DFT results

When the reaction Sc(CH3)3* → Sc vacancy + Sc(CH3)3(g) at a top Sc atom (originally bonded to 5 F) on ScF3(100) at its fivefold site (cell area 1.62 nm²) is calculated with ωB97M-V//r2SCAN+rVV10 (remark: not checked against measurements; the vacancy's form may be peculiar to r2SCAN+rVV10), the desorption energy (E_des) of the etch product is 4.48 eV.

When the gas-phase dissociative electron attachment e⁻ + B(O)Me → BO + CH3⁻ is calculated with ωB97M-V//ωB97X-D3(BJ) (remark: not checked against measurements), the 0 K thermochemical threshold energy is 4.97 eV.

We ran HSE06 on r2SCAN geometries on a Zn atom (bonded to 4 O; 3.67 Å from the defect) at an O vacancy (charge 0; the missing O was bonded to 1 In, 2 Ga and 1 Zn; nearest metals Ga at 1.6 Å, In at 2.1 Å, Ga at 2.2 Å, Zn at 2.5 Å and Ga at 2.9 Å) in amorphous InGaZnO4 of low density (4.75 g/cm³) (remark: such values missed their lab check; a learned potential made the glass) and found that its zinc-67 quadrupolar coupling C_Q is 16.3 MHz.

When one Ar atom in densified SiO2 glass (bottleneck geometry for a single cell: centre to nearest atom of the empty glass 1.99 Å, ring composition 10 Si and 10 O, shortest guest–glass separation Ar···O 2.53 Å) is calculated with PBE0-D3(BJ) on r2SCAN+rVV10 geometries (remark: not checked against measurements; the glass is a bond-switching model), the permeation barrier (highest point on the lowest-barrier path through the glass, relative to the free gas) is 2.39 eV and the overall diffusion barrier along the optimal minimum-energy path (MEP) through the glass, referenced to the lowest-energy site is 2.26 eV.

We ran r2SCAN+rVV10 on the etch step (*N)2(*NH)SnF + HF(g) → (*N)2SnF2···*NH2 (HF adding across the Sn-N back bond (to *NH); Sn in place of the reacting Si atom) on (0001) face of beta-Si3N4 carrying 6.0 NH2 and 6.0 NH groups per square nanometer (in-plane cell area of 1.50 nm²) and found that its vibrational zero-point correction to ΔE_ads of the unreacted molecule is 0.05 eV and its zero-point energy correction to the reaction energy relative to the separated reactants is 0.14 eV.

When C_Si in ScSi(010) (Sc-terminated, site depth 2.1 Å) (axes c < a < b) is calculated with rev-vdW-DF2 (remark: this method missed its lab check on pure metals), the substitution energy of C for Si (C referenced to gas-phase CH4 minus 2 H2, Si to solid Si) is 3.20 eV.

We ran HSE06 ΔSCF on r2SCAN geometries on an O atom (neighbours Ga at 1.93 Å (which has 5 O), Ga at 1.94 Å (5 O), Zn at 2.04 Å (5 O), In at 2.16 Å (5 O)) in non-crystalline In–Ga–Zn oxide with [In]:[Ga]:[Zn] = 1:3:2 (undefected host, quenched structure no. 7) (remark: not checked against measurements; a learned potential made the glass) and found that its E_B(O 1s) − ⟨E_B(O 1s, defect-free film)⟩ is 0.23 eV.

We ran r2SCAN+rVV10 on the removal of one surface atom as MoF4(g) on Mo(110) + 4.8 F/nm² (adsorbed on the bare surface) (cell area 0.84 nm²) (remark: not checked against measurements; an upper bound) and found that its removal energy of the most easily removed site found, with surface species providing any ligands is 7.82 eV.

When oxygen vacancy in W(110)/amorphous Al2O3/W(110) capacitor stack (distance to the outermost electrode plane 8.4 Å, interface 2, in am-Al2O3, coordination 3 Al, sheet density 8.8×10¹³ cm⁻²) is calculated with LAK (remark: one site in one model; another charge is nearly as low; unstable Bader basins), the defect-induced gain in Bader electrons of the electrode is 0.59.

When R3m-structured InGaZnO4 with 7.7×10²⁰ Hf atoms per cubic centimeter in place of 6.25% of its In atoms (crystal with Ga and Zn in separate layers, periodic array of neutral dopants, at the undoped r2SCAN lattice, site symmetry 3m, no spin-orbit coupling) is calculated with LAK on r2SCAN geometries (remark: not checked against measurements; another form is close in energy, and other methods may prefer it), the impurity scattering potential for electrons (rms matrix element times cell volume) at q = 0.60 Å⁻¹ and 1.09 eV from the conduction band edge is 37 eV Å³.

When SiClF3* dissociation to SiClF2* + F* on Ni-terminated δ-Ni2Si(100) (cell axes ordered b < a < c) is calculated with optB88-vdW//rev-vdW-DF2 (remark: the same calculation in rev-vdW-DF2 missed its lab check; DFT didn't follow the whole path), the activation energy (E_a) relative to the adsorbed reactant state is 0.79 eV and the apparent activation energy relative to the gas-phase reactant is 0.24 eV.

We ran HSE06-D3(BJ)//r2SCAN+rVV10 on the reaction [C6H5N]H* + Hf(NMe2)4 → [C6H5N]Hf(NMe2)3* + HNMe2 (Hf(NMe2)4 = tetrakis(dimethylamido)hafnium) at a full inhibitor layer of aniline (bound by aniline + OH* → C6H6N* + H2O; 2.3 per nm²), less one molecule per cell, on hydroxylated monoclinic ZrO2(-111), with 4.5 bridging OH per nm² (1.33 nm² cell) (remark: not checked against measurements; the top may be a constrained point on the way into the layer) and found that its transition-state energy referenced to the reactants at infinite separation is -1.13 eV.